Calculated properties

TaNbCN (P3m1), +1% biaxial strain in the (0001) plane, other dimensions held; DFT-PBE; calculated electronic band gap: 0.00 eV
Cd3HgTe4 (cadmium mercury telluride) (Cm), under biaxial strain of -1.5% in the (010) plane; HSE06@PBE; calculated electronic band gap: 1.03 eV; vs lab value: Cd0.75Hg0.25Te (alloy, F-43m): optical gap = 1.15 eV (film, electrodeposited as x = 0.72, annealed at 300 C with Hg loss, optical absorption)